PBEsol predicts that SrCl₄ in P1̄ has a bulk modulus of 10 GPa. HSE06 gives a neutral missing Ge atom in MnYGe in Pnma (relative to the pure elements, supercell of 24 atoms) (remark: doubtful: it includes the strain energy of another functional's geometry) a defect formation energy of 3.30 eV.